compound	symmetry	method	calculated Eg [eV]
NbIr3	R-3m, no. 166	r2SCAN	0.00